Simulation summary

## PdCo2Ge2 (P4/mbm)
MACE-MPA-0 (machine-learned potential) results
E$_{form}$: -0.21 eV/atom

## La2Hf2O5Se2 (I4/mmm)
DFT (r2SCAN) results
E$_{form}$: -3.45 eV/atom

## Ti$_{5}$In$_{11}$ (P4mm)
MACE-MPA-0 (machine-learned potential) results
E$_{form}$: -0.05 eV/atom

## C$_{4}$H$_{6}$N$_{6}$S$_{3}$ (C2/c)
r²SCAN+rVV10 results
E$_{form}$: 0.02 eV/atom

## MgHg$_{3}$TeSe$_{3}$ (Cm)
DFT (PBEsol) results
E$_{form}$: -0.40 eV/atom

## CaPdSn$_{6}$ (P4/mmm)
WC results
E$_{form}$: -0.27 eV/atom

## Nb3MoSi2 (Fmm2)
TM results
remark: doubtful: it includes the strain energy of another functional's geometry
E$_{form}$: -0.64 eV/atom

## Ba$_{3}$S (Cmme)
r²SCAN+D3(BJ) results
E$_{form}$: -1.05 eV/atom

## HgMg$_{4}$S$_{3}$Se$_{2}$ (Imm2)
SCAN results
remark: doubtful: it includes the strain energy of another functional's geometry
E$_{form}$: -1.27 eV/atom

## Mg$_{2}$SnS$_{4}$ (P$\bar{3}$m1)
hybrid DFT (HSE06) results
remark: doubtful: it includes the strain energy of another functional's geometry
E$_{form}$: -1.05 eV/atom

## C$_{10}$H$_{6}$Br$_{2}$AuI$_{4}$N$_{2}$ (P$\bar{1}$)
rVV10 results
E$_{form}$: -0.06 eV/atom

## Hf3TiP4 (P3m1)
BEEF-vdW results
remark: doubtful: it includes the strain energy of another functional's geometry
E$_{form}$: -1.24 eV/atom

## Mn3Sn (Pm-3n)
r²SCAN+rVV10 results
remark: not the ground state
E$_{form}$: -0.05 eV/atom

## Nb$_{2}$Ru$_{5}$Ni (Pmmm)
DFT (LDA) results
remark: doubtful: it includes the strain energy of another functional's geometry
E$_{form}$: -0.16 eV/atom

## LaPd2GeSb (P4/nmm)
SCAN results
remark: doubtful: it includes the strain energy of another functional's geometry
E$_{form}$: -1.04 eV/atom

## Ti$_{2}$SiGeO$_{8}$ (I$\bar{4}$m2)
MACE-MPA-0+D3(BJ) (machine-learned potential) results
E$_{form}$: -2.67 eV/atom

## Cd3SnSe3Te (Amm2)
MACE-MPA-0 (machine-learned potential) results
E$_{form}$: -0.42 eV/atom

## K$_{4}$CdZnSn$_{2}$ (C2/m), 33% unlike-species pairs, C2/m ordering
DFT (PBEsol) results
E$_{form}$: -0.18 eV/atom

## CoVAl (I4mm)
TM results
remark: doubtful: it includes the strain energy of another functional's geometry
E$_{form}$: -0.32 eV/atom

## Ca$_{2}$Pd$_{4}$As$_{3}$Sb (P$\bar{4}$m2)
r²SCAN+SOC results
E$_{form}$: -0.75 eV/atom

## ZrSeTe (P1)
TM results
remark: doubtful: it includes the strain energy of another functional's geometry
E$_{form}$: -1.16 eV/atom

## C12H8AgN5O3 (C2)
rMS-RPBEl results
remark: doubtful: it includes the strain energy of another functional's geometry
E$_{form}$: 0.08 eV/atom

## Hf$_{3}$Ta$_{2}$WN$_{6}$ (P3m1)
hybrid DFT (HSE06) results
remark: doubtful: it includes the strain energy of another functional's geometry
E$_{form}$: -1.29 eV/atom

## Pt$_{2}$NiCuAl$_{6}$ (Amm2)
DFT (PBEsol) results
E$_{form}$: -0.58 eV/atom